ZnTeO₄ (F4̄3m) / MACE-MPA-0+D3(BJ) (machine-learned potential) (remark: without LO-TO splitting) / highest Γ-point phonon frequency 830 cm^-1
SnGe₁₃ (Cm) / LDA / volume per atom 22.6 Å^3/atom
La2TiRuO6 (P4/mmm) / SevenNet-l3i5 (machine-learned potential) / c44 23.27 GPa
TaW₂MoSi₈ (P2/m) / r2SCAN / E_form -0.35 eV atom⁻¹
indium sesquioxide (In₂O₃) (Pbcn) / HSE06@PBE / calculated energy band gap 2.17 eV; vs experiment: In2O3 (cubic, Ia-3): band gap 2.8 eV
Mo₂NbS₅Se, isolated sheet / PBEsol / average DOS within approximately ±0.2 eV of the Fermi level 0.359 states/eV per atom
Ti₂NbCN₂ (P3m1) / PBEsol / density 6.386 g/cm³ / mean nearest-neighbour distance 2.126 Å / unit cell dimension a 3.036 Å / c 7.447 Å / average of the 6 shortest interatomic distances from the Nb site 2.193 Å
hexagonal GST-225, uniaxially strained by -1% along [11̄00] / rev-vdW-DF2 / mean transverse normal strain 0.308 %